compound; case; functional; remark; Hf 4f7/2 relative binding energy (substrate line set to zero) [eV]; initial-state component of the Hf 4f7/2 binding energy shift with respect to the substrate line [eV]; final-state (screening) contribution to the Hf 4f7/2 binding energy shift from the substrate line [eV]
monoclinic HfO2(-111) fluorinated to 18.3 F atoms/nm²; "surface Hf atom (bonded to 4 F and 4 O; 2.3 Å below the adsorbate-free surface's top heavy atom) beside intact adsorbed HF, surface concentration Γ = 0.76 nm⁻²"; r2SCAN ΔSCF on r2SCAN+rVV10 geometries; "its lab check passed, but had no case like this; the surface is metastable, as it has a lower form; a bond of the surface opens; less sure for a transition metal in a compound"; 1.25; 0.95; 0.30